Simulation summary

harmonic transition-state theory on r2SCAN+rVV10//rev-vdW-DF2 run on reaction Ti(N(CH3)2)2Cl2* → Ti(N(CH3)2)Cl2* + N(CH3)2* on Al-terminated Al3Ti(110) precovered with 5.0 C2H5 per nm², A = 1.4 nm² (remark: the same calculation in rev-vdW-DF2 missed its lab check on clean surfaces' barriers; the barrier may be too high, as the path starts above the reactants' lowest state; the saddle has no imaginary mode on a rigid slab; the program warned about an electronic state; the layer rearranges into a higher form than its reference, and a lower one may exist; may be too fast, as any rise to the separated fragments isn't counted) finished: log10 of the forward rate constant in s⁻¹ (200 °C) = -13.1, log10 of the forward rate constant in s⁻¹ (300 °C) = -9.0, log10 of the forward rate constant in s⁻¹ (400 °C) = -6.2, log10 of the reaction probability per collision from the gas (300 °C, if the layer doesn't block it) = -22.6
optB88-vdW//rev-vdW-DF2 run on atomic H adsorbed on Si-terminated TaSi2(10-12) precovered with 5.9 Si per nm², 1.53 nm² cell (remark: the same calculation in rev-vdW-DF2 missed its lab check on clean surfaces; the search may have missed a lower arrangement of the layer) finished: formation energy (against H2(g)) = -0.31 eV, change in adsorption energy from the clean surface (positive if weaker) = 0.02 eV